AlInTe3 in No. 160, nanosheet, 2 monolayers
functional: optB88-vdW
DOS near EF (about ±0.2 eV): 0.407 states/eV per atom

Au3Sb2 (0 1 0) surface in No. 55, 16.8 Å thick film
functional: DFT-PBEsol
remark: doubtful
DOS near EF (about ±0.2 eV): 0.389 states/eV per atom

ZnMg2Si (0 1 0) surface in No. 38, 5.8 Å thick film
functional: WC
DOS near EF (about ±0.2 eV): 0.445 states/eV per atom

Co2CuSn4 in R-3m, (10-11) surface, 10.5 Å film
functional: DFT-r2SCAN
DOS near EF (about ±0.2 eV): 0.787 states/eV per atom

CoNbP in No. 189
functional: DFT-PBEsol
DOS near EF (about ±0.2 eV): 0.789 states/eV per atom
Hill shear modulus: 123.6 GPa
Hill Young's modulus EH: 318.7 GPa
stiffness matrix element C11: 405.5 GPa
stiffness matrix element C12: 174.3 GPa
stiffness matrix element C13: 183.5 GPa

Pd2B (0 1 0) surface in No. 58, 10.2 Å thick film
functional: optB88-vdW
DOS near EF (about ±0.2 eV): 0.284 states/eV per atom

MgIr8, (110) film, about 12 Å thick ({100} on the underlying cubic axes), with Pt for the outermost Ir
functional: DFT-PBEsol
DOS near EF (about ±0.2 eV): 1.138 states/eV per atom

Zr4NiGa in P4/mcc, (101) surface, 8.2 Å film
functional: r2SCAN-L
DOS near EF (about ±0.2 eV): 1.117 states/eV per atom

SrPtCuAs2 in P4/nmm, (100) surface, 4.3 Å film
functional: DFT-r2SCAN
remark: doubtful
DOS near EF (about ±0.2 eV): 0.350 states/eV per atom

CaCo2BP in I4mm, (100) surface, 5.4 Å film
functional: DFT-r2SCAN
DOS near EF (about ±0.2 eV): 0.552 states/eV per atom

In3Te (1 1 0) surface in No. 123, 8.3 Å thick film
functional: DFT-HSE06
remark: doubtful
DOS near EF (about ±0.2 eV): 0.244 states/eV per atom

CaSr4Ba (1 1 0) surface in No. 123, 6.7 Å thick film
functional: DFT-HSE06
remark: doubtful: the cells may differ in a second way, such as a distortion that only some of them made, so their differences needn't come from the stated change
DOS near EF (about ±0.2 eV): 1.068 states/eV per atom